crystal; case; functional; remark; long-range migration barrier from the deepest site (charge +1) [eV]
interstitial H in non-crystalline In-W oxide of metal ratio In:W = 14:1; S5 (156-atom structural model); r2SCAN; "a learned potential made the glass; the activation energy is too high, to judge by measurements on In-Ga-Zn oxides"; 1.43
interstitial H in non-crystalline In-Sn oxide of metal ratio In:Sn = 5:1; S6 (155-atom structural model); HISS; "a learned potential made the glass; the activation energy is too high, to judge by measurements on In-Ga-Zn oxides"; 1.53